{"compound": "2H-NbS2", "system": "Ge_{Nb} center, 1 of 8 replaced", "method": "mBEEF", "remark": "doubtful: it includes the strain energy of another functional's geometry", "substitution energy [eV]": 4.30}
{"compound": "Mg2Ni3B", "space_group": "R-3m", "system": "Au substituting for Ni, 1 in 12", "method": "DFT (LDA)", "remark": "doubtful: it includes the strain energy of another functional's geometry", "substitution energy [eV]": 0.35}
{"compound": "In3Ga4P5As2", "space_group": "R3m", "system": "Zn substituting for Ga (site 3 of 4), 1 in 12", "method": "DFT (r2SCAN)", "remark": "doubtful", "substitution energy [eV]": 0.64}
{"compound": "orthorhombic Zr4RuN2", "space_group": "Cmcm", "system": "Sc_{Zr} center (next to 2 N and 2 Ru), 1 of 16 replaced", "method": "r2SCAN+SOC", "substitution energy [eV]": 0.21}
{"compound": "trigonal Ge4Si5C3", "space_group": "P3m1", "system": "Sb_{Ge} center (site 1 of 4), 1 of 12 replaced", "method": "hybrid DFT (HSE06)", "substitution energy [eV]": 0.84}
{"compound": "rhombohedral Ga4AlN2P3", "space_group": "R3m", "system": "Pb_{Ga} center (site 3 of 4), 1 of 12 replaced", "method": "hybrid DFT (HSE06)", "substitution energy [eV]": 1.45}
{"compound": "Cs2PbGeBr6", "space_group": "I4/mmm", "system": "I substituting for Br, 1 in 18", "method": "vdW-DF2", "remark": "doubtful: it includes the strain energy of another functional's geometry", "substitution energy [eV]": 0.56}
{"compound": "L12 TaCo3", "space_group": "Pm-3m", "system": "Fe_{Ta} center, 1 of 8 replaced", "method": "DFT (r2SCAN)", "remark": "doubtful", "substitution energy [eV]": 0.13}